Compound, Symmetry, Theory, Result
Ti7Sn4, R-3m, DFT (r2SCAN), nearest-neighbour Ti–Sn distance 2.73 Å; shortest Ti–Ti bond length 2.80 Å
SrNiF4, I4/mcm, r2SCAN+U, electron effective mass m* 5.00 mₑ
CsRbOs2O8, C2/m, r2SCAN+rVV10, "electron effective mass mn* (density of states) 5.0 mₑ; effective density of states at the conduction band edge at 300 K 2.8e+20 cm^-3; energy separation to the next conduction band of the same spin 0.00 eV; opposite-spin CB edge relative to the overall CB minimum 0.33 eV; effective mass (holes) 11 mₑ; m*_DOS,h 8.8 mₑ"
Sr3Ta6Si4O26, P-62m, r2SCAN shifted to the HSE06 gap, n(0) 1.89; electronic part of the relative permittivity (εel) 3.58; refractive index n (λ = 589 nm) 1.93; birefringence Δn at long wavelengths 0.100; birefringence at 589 nm 0.115; Abbe no. 33